r2SCAN+rVV10 predicts that Sb(OEt)3 adsorbed on bare Cu(111) (coverage 0.67 per nm², intact) (remark: partly dissociated, with a bond stretched by over 18%) has a minimum Sb-Cu distance between adsorbate Sb and surface Cu of 2.48 Å, a minimum O-Cu distance between adsorbate O and surface Cu of 2.01 Å, a largest-magnitude change in Sb-O bond length on adsorption (signed) of 0.404 Å and a largest-magnitude change in C-O bond length on adsorption (signed) of 0.013 Å.
r2SCAN+rVV10 predicts that a (001)-oriented polar orthorhombic Hf0.5Zr0.5O2 film (space group Pca2_1) between two short-circuited TiN(110) electrodes (8 cation planes thick, ordered alloy, rock-salt TiN strained to fit the film, abrupt single-domain model, polarization counted from cubic fluorite, at the interface that the polarization points toward) (remark: not checked against measurements; the film reconstructed here) has a number of contacts per unit area between film Hf and electrode Ti atoms of 13.9 per nm², a shortest distance from a film hafnium atom to an electrode titanium atom of 2.94 Å and an average Hf(film)–Ti(electrode) contact distance of 3.24 Å.
DD-PBE0 on r2SCAN geometries gives an excess Cu atom in non-crystalline GeO2 (EF = (E_VBM + E_CBM)/2) (remark: not checked against measurements; a learned potential made the glass) a most stable charge state of 1 e.
ωB97M-V/SMD//B3LYP-D4 with 12 explicit outer waters gives the aqueous species HfF(OH)5²⁻ (octahedrally coordinated, singlet spin state) a total IAO charge of the explicit outer hydration shell of -0.76 e.
transition-state theory on rev-vdW-DF2//r2SCAN+rVV10 predicts that the etch step *OH + *OH → *O + H2O(g) (H2O forming from OH and a neighbouring OH; once the site has reacted with 2 HF) on bare a-HfO2 (1.19 nm² surface cell) (remark: not checked against measurements; one patch of a glass that a learned potential made; the initial surface may have a lower form; the products lie above the transition state) has a decimal logarithm of the rate constant for surmounting the barrier (s⁻¹) at T = 25 °C of -11.4, a decimal logarithm of the rate constant for surmounting the barrier (s⁻¹) at T = 250 °C of -0.8 and a decimal logarithm of the rate constant for surmounting the barrier (s⁻¹) at T = 600 °C of 4.9.
PBE0-D3(BJ)//ωB97X-D3(BJ) gives the gas-phase dissociative electron attachment e⁻ + CoMe(CO)2 → Co(CO)2 + CH3⁻ (remark: not checked against measurements; the double hybrid and the other functionals disagree) a reaction threshold energy from thermochemistry at 0 K of 2.00 eV.
ωB97M-V//ωB97X-D3(BJ) gives gaseous AlBr3(OMe2) (name: tribromo(dimethyl ether)aluminium) a bromine 4p content of the orbital vacated by vertical electron removal of 100 % and a r.m.s. radius of the orbital that loses an electron on vertical ionisation of 2.5 Å.
r2SCAN on r2SCAN+rVV10 geometries gives an Al atom (in C3H8AlO2; bonded to 2 O, and to 3 O of the surface) of the adsorbed product of the step O-AlMe(OiPr)* + H2O → O-Al(OH)(OiPr)* + CH4 (earlier: AlMe2(OiPr) monomer binds at O-H and loses Me as CH4) on hydroxylated α-Al2O3(0001), with 15.3 bridging OH per nm² (coverage 0.73 per nm²) (remark: the product may have lower forms) a Bader charge on Al in the ground state of 2.49 e, a final-state partial charge on Al from Bader analysis, including the charge of the core hole of 2.95 e and a ΔN_Bader of the adsorbate (core-hole state minus ground state, overestimates charge transfer) of 0.29.